In5GaSbBi5 in Pmm2 / PBE+D3(BJ) / lattice constant a: 4.875 Å / lattice constant b: 4.876 Å / lattice constant c: 14.38 Å / density: 8.793 g/cm³ / mean distance to the nearest neighbour: 3.086 Å / shortest distance from Bi to its first shell of neighbours: 3.062 Å
aluminum tantalate (AlTaO4) in C2/m / HSE06@PBE / computed smallest direct gap: 6.340 eV
rock-salt TiN in Fm-3m, +3.6% biaxial strain in the (001) plane, other dimensions held / SevenNet-l3i5 (machine-learned potential) / lowest optical phonon at the zone centre (negative if imaginary): 381.0 cm⁻¹
YScAlN3 in P3m1, +0.8% [1-100] uniaxial strain / GGA-PBE (remark: doubtful) / electron effective mass: 0.30 m_e
beta-tridymite silica in P63/mmc, [0001]–[1-100] shear strain: +0.75% / GGA-PBE (remark: doubtful) / hole mass (harmonic mean over directions): 1.502 m_e
V2WMoS8 in P-6m2, -2% (0001) biaxial strain / PBE+D3(BJ) / density of states within about 0.4 eV of the Fermi level: 0.331 states/eV per atom / spin polarisation near the Fermi level: -12.01 % / largest spin moment on one atom: 0.566 μB / energy relative to the unstrained cell: 11.84 meV/atom / mean in-plane stress, positive in tension: -5.502 GPa
CLYC (CLYC), -2.4% strain along [001], no Poisson relaxation / PET-OMat-S (machine-learned potential) / energy relative to the unstrained cell: 1.534 meV/atom / uniaxial stress, positive in tension: -0.734 GPa
NaAuC2N2 in R-3, under an applied pressure of 2.5 GPa / GGA-PBEsol / volume: 15.5 Å³/atom